Calculated properties

When CsCl-type MgRh in Pm-3m is calculated with r2SCAN + SOC (remark: not checked against measurements), the squared Drude plasma energy is 50.8 eV².